[r2SCAN] beta-Si3N4 (P63/m), Al on Si's site next to Si on N's site, on the N site with 3 Si neighbours at a mean 1.73 Å, net spin 1 μB at charge +1 and 0 μB at charge 0 (remark: one charge is never the lowest (negative U); the pair isn't bound at some charges): mass-weighted displacement ΔQ between charge states +1 and 0 = 1.94 amu^½ Å, largest atomic displacement between the +1 and 0 charge states = 0.28 Å
[PBEsol on rescaled r2SCAN geometries] pentatitanium trisilicide (No. 193), interstitial fluorine, most stable site, F next to 6 Ti, F taken from HF with release of H2 (remark: not checked against measurements): solution energy without ZPE correction = -1.14 eV, E_sol incl. r2SCAN ZPE = -1.21 eV
[r2SCAN ΔSCF] zinc-blende aluminium arsenide (No. 216), substitutional carbon on the arsenic site paired with a missing arsenic atom, charge +2, atom: As with 4 Al at 2.39 to 2.50 Å, 4.1 Å from the defect (remark: such values missed their lab check; one k-point can split like atoms by about 0.3 eV): As 3d core-level shift (CLS) referenced to the ideal bulk crystal = 0.78 eV, As 3d BE shift due to initial-state effects, relative to the perfect lattice = 0.80 eV, core-hole screening component of the arsenic 3d XPS chemical shift vs. the defect-free crystal = -0.02 eV
[PBEsol on HSE06 geometries] 4H-carborundum, substitutional phosphorus on the carbon site paired with substitutional vanadium on the silicon site, 4H polytype, charge 0, spin 1, on the quasi-cubic site of C and the quasi-cubic site of Si, about C3v symmetry, nucleus: Si with 4 C at 1.84 to 1.90 Å, 3.17 Å from the atom with the most spin, mean of 6 alike (remark: the isotropic part lacks core polarization): ²⁹Si isotropic hyperfine coupling constant = -7.29 MHz, anisotropic ²⁹Si hyperfine constant b (A∥ = a + 2b) = -0.54 MHz
[binary-encounter-Bethe (BEB) theory on G0W0 levels//ωB97X-D3(BJ)] gaseous SiMe3(vinyl), name: vinyltrimethylsilane (remark: not checked against measurements): electron energy E_max at peak ionization cross section = 69 eV
[HSE06//r2SCAN+rVV10] initially clean amorphous Al2O3 after adsorption of 7.2 HCl/nm², 1.11 nm² cell (remark: a rebuilt layer, which a real surface needn't reach; one patch of a glass that a learned potential made): lowest unoccupied state in the upper half of the slab, referenced to the vacuum level = -2.96 eV
[LC-ωPBE-D3(BJ)/SMD//B3LYP-D4] attack of H3PO4 in water that splits the In–O bond of the anionic indium silicate model cluster [In(OH)3–OSi(OH)3]⁻, 3 further explicit waters, etchant at 1 mol/L, a path on which the metal first binds the new group (remark: this method missed its lab check; in ωB97M-V/SMD it lies below a neighboring minimum, so is no barrier from that side; includes the metal's uptake of water; the metal may hold too few waters; forms with a further bridge, which can be much lower, were left out): G_rel of the 2nd TS (H transfer, 25 °C, reference: reactants at infinite separation) = -61.0 kJ mol⁻¹
[r2SCAN on HSE06 geometries] hafnium zirconate (No. 7), substitutional carbon on the oxygen site paired with substitutional magnesium on the hafnium site, polar orthorhombic phase, Hf and Zr in alternate (001) planes, charge -1, spin 1/2, on the O site with 2 Hf and 1 Zr at a mean 2.11 Å, about C1 symmetry, nucleus: O with 2 Zr at 2.10 to 2.21 Å, 1 Mg at 2.17 Å and 1 Hf at 2.18 Å, 2.75 Å from the atom with the most spin (remark: in a test radical the isotropic part was over 25% off the all-electron value): ¹⁷O A_iso = -23.2 MHz, anisotropic ¹⁷O hyperfine coupling constant b (A∥ = a + 2b) = -6.19 MHz
[r2SCAN+rVV10] α-cristobalite SiO2(101) with 4.9 single silanols per nm², etch step (*O)3SiF + HF(g) → (*O)2SiF2 + *OH (HF breaking the Si-O back bond; biaxially strained by +4%), 1.76 nm² cell (remark: charges from the smooth valence density): Bader charge QB (reacting Si, TS) = 3.27 e, Bader charge QB (reacting O, TS) = -1.55 e, Bader charge QB (reacting F, TS) = -0.80 e, Bader charge QB (reacting H, TS) = 0.69 e
[r2SCAN on HSE06 geometries] HfO2 (Pca21), La on Hf's site next to interstitial H, charge +1, spin 1/2, about C1 symmetry (remark: a lower, rearranged state exists; the electron may be partly the host's own): summed spin population Σρ(H) = 0.00 electrons, summed spin population Σρ(Hf) = -0.02 electrons, summed spin population Σρ(La) = 0.04 electrons, summed spin population Σρ(O) = 0.99 electrons
[PBEsol] Ni diffusion in bulk hcp Ru (remark: the same calculation in r2SCAN missed its lab check): Ea (diffusion, incl. any defect formation) = 5.11 eV
[DD-r2SCAN] m-zirconium oxide, substitutional manganese on the zirconium site, net spin 4 μB at charge -1 and 5 μB at charge -2 (remark: the host also self-traps holes; such barriers missed their lab check, and real ones can be far lower): Marcus barrier for hole capture in charge state -2 = 0.36 eV
[PBEsol on HSE06 geometries] MgO (Fm-3m), B on Mg's site next to Na on Mg's site, charge -1, spin 1/2, about Cs symmetry, nucleus: O with 1 B at 1.57 Å and 5 Mg at 2.08 to 2.32 Å, 1.57 Å from the atom with the most spin: ¹⁷O A_iso = -75.7 MHz, anisotropic ¹⁷O hyperfine coupling constant b (A∥ = a + 2b) = -4.13 MHz, ¹⁷O CQ = -4.23 MHz, site spin magnetisation (Voronoi-cell integration) = 0.037 electrons
[HSE06-D3(BJ)//r2SCAN+rVV10] AlN(0001)-2x2 (N adatoms, otherwise H-covered), reaction OH* + H* → H2O(g) (recombinative desorption) at an adatom and the nearest rest atom (N-H and Al-OH), 1.00 nm² cell (remark: r2SCAN+rVV10 missed its lab check on barriers; the saddle may be that of another motion): activation barrier = 2.85 eV
[r2SCAN] amorphous In-Ga oxide (In:Ga = 1:2), Ga atom (bonded to 4 O; 2.98 Å from the defect) at interstitial H (charge -1; as H on metal; nearest metals In at 1.7 Å, In at 2.3 Å, Ga at 3.0 Å, In at 3.1 Å and Ga at 3.1 Å) (remark: not checked against measurements; a learned potential made the glass; usually not the lowest form at this charge; without the cell's charged background, about 0.2 eV higher per unit of positive charge; with the core hole its sign may differ): ΔEB(Ga 1s, initial state) with respect to the pristine-film Ga average = 0.59 eV, initial-state Ga 1s core-level binding energy shift relative to the same atom in the defect-free structure = 0.08 eV
[HSE06 ΔSCF] Al2O3 on InGaZnO4 (both amorphous), O atom (bonded to 1 H at 0.99 Å and 2 Al at 1.77 to 1.99 Å; bonded to the added H; 4.1 Å into the amorphous Al2O3 from the interface) at an O vacancy with added H (charge +3; 3.4 Å into the amorphous Al2O3 from the interface) in a stack (remark: atoms' shifts narrowly missed their lab check; one small model of the interface; includes a wider rearrangement of the stack; atoms move off their sites; the passivant doesn't stay bonded at the defect): core-level shift (CLS) of O 1s from its mean binding energy inside the pristine (defect-free) amorphous Al2O3 = 1.52 eV